DFT results

| crystal | system | functional | remark | result |
|---|---|---|---|---|
| amorphous InGaZnO4 of low density (5.24 g/cm³) | In atom (bonded to 4 O; 3.15 Å from the defect) at an O vacancy (charge 0; the missing O was bonded to 2 In, 1 Ga and 1 Zn; nearest metals Ga at 1.6 Å, Zn at 1.7 Å, In at 2.5 Å, In at 3.2 Å and Ga at 3.8 Å) | HSE06 on r2SCAN geometries | such values missed their lab check, which had only other elements; a learned potential made the glass | quadrupole coupling C_Q of ¹¹⁵In -320 MHz |
| amorphous SiO₂ surface with an OH density of 4.1 nm⁻² | reaction [C6H4N3]* + RuO4 → [C6H4N3]O2RuO2* at a full inhibitor layer of benzotriazole (bound by benzotriazole + OH* → C6H4N3* + H2O; 2.1 per nm²), less one molecule per cell,, 1.45 nm² supercell | r2SCAN+rVV10 | not checked against measurements; one patch of a glass that a learned potential made; the reference layer relaxed to a lower form; the slab has a lower form | reaction energy (from the separated reactants to the adsorbed products) -0.87 eV |